r2SCAN gives a (021) slab of W4TiC5 (Amm2, #38) a surface formation energy of 3.22 J m⁻².
r2SCAN predicts that a (10-11) slab of Ca5Si3 (P6_3/mcm, #193) (remark: perhaps lowered by a distortion) has a surface formation energy of 0.56 J m⁻².
r2SCAN+rVV10 gives a (130) slab of post-perovskite PtCaO3 a surface formation energy of 1.68 J m⁻².
r2SCAN gives the (11-28) surface of MgTiS2 (P63/mmc) a surface formation energy of 0.96 J m⁻².
r2SCAN predicts that a (011) slab of CuP15 (P2_1/c, #14) has a surface formation energy of 0.09 J m⁻².
r2SCAN predicts that a (001) slab of Al2Ti (Immm, #71) has a surface formation energy of 1.16 J m⁻².
r2SCAN+rVV10 gives the (110) surface of Be4Ga4SbAs3Te4 (P2221) a surface formation energy of 0.66 J m⁻².
r2SCAN gives the (10-10) surface of Ti2AlO (P63/mmc) a surface formation energy of 1.59 J m⁻².
r2SCAN predicts that a (213) slab of VNa3O4 (I-42m, #121) (remark: perhaps lowered by a distortion) has a surface formation energy of 0.70 J m⁻².
r2SCAN predicts that a (10-11) slab of Y4SrSi3O13 (P6_3, #173) has a surface formation energy of 1.42 J m⁻².
r2SCAN+rVV10 predicts that a (010) slab of GaInAs2 (Pmc2_1, #26) has a surface formation energy of 0.65 J m⁻².
r2SCAN predicts that a (01-18) slab of Ta4Zr5C5N4 (R-3m, #166) has a surface formation energy of 2.21 J m⁻².
r2SCAN gives a (010) slab of Rh3BO6 (Pnma, #62) a surface formation energy of 1.65 J m⁻².
r2SCAN gives a (11-20) slab of AlAuZn2S4 (R-3m, #166) a surface formation energy of 0.48 J m⁻².
r2SCAN gives a (103) slab of CoAcSi3 (I4mm, #107) (spin polarization neglected) a surface formation energy of 1.31 J m⁻².
r2SCAN gives a (10-14) slab of WSnNaCs4O3F9 (R3m, #160) (remark: perhaps lowered by a distortion) a surface formation energy of 0.34 J m⁻².